PBEsol on HSE06 geometries run on wurtzite GaN, F_N-V_Ga pair, charge 0, spin 1/2, about C1 symmetry, nucleus: Ga with 4 N at 1.92 to 1.96 Å, 1.92 Å from the atom with the most spin finished: ⁶⁹Ga quadrupolar coupling constant C_Q = 13.1 MHz, Voronoi spin population of the atom = -0.003 electrons